Calculated properties

| crystal | space group | system | functional | theoretical energy band gap [eV] |
|---|---|---|---|---|
| ordered Al<sub>0.5</sub>Ga<sub>0.5</sub>P<sub>0.25</sub>As<sub>0.5</sub>Sb<sub>0.25</sub> | Cm | superlattice period 2 + 2 | LDA+SOC | 0.00 |
| ordered Mo<sub>0.5</sub>W<sub>0.5</sub>SiC<sub>2</sub> | P3m1 | superlattice period 2 + 2 | DFT (PBE) | 0.00 |